DFT results

DFT-r2SCAN run on LaVO4 (lanthanum orthovanadate) [P4/nbm] finished: calculated smallest direct gap = 2.970 eV
N12-SX run on CsRbAuP [Ama2] finished: calculated smallest direct gap = 1.496 eV
HLE17 run on HgGa4As4S [R3m] finished: calculated smallest direct gap = 0.446 eV
N12 run on Cs3K2AuAs2 [R-3m], (11-20) surface, 14.9 Å film finished: calculated smallest direct gap = 0.197 eV
HISS run on Hg2Zn3SeTe4(11-20) surface [R3m], thickness t = 4.4 Å finished: calculated smallest direct gap = 2.810 eV
HSE06+D3(BJ) run on 3R-tungsten disulphide [R3m] finished: calculated smallest direct gap = 2.328 eV; vs lab value: smallest direct gap = 2.06 eV (3R, 77 K, A exciton transition energy, exciton binding not added)
HSEsol+SOC run on stannite Cu2HgGeTe4 [I-42m], (100) surface, 9.2 Å film finished: calculated smallest direct gap = 0.451 eV
DFT-r2SCAN run on KLiCu2Br4(0 0 1) surface [I222], thickness t = 12.5 Å finished: calculated smallest direct gap = 2.529 eV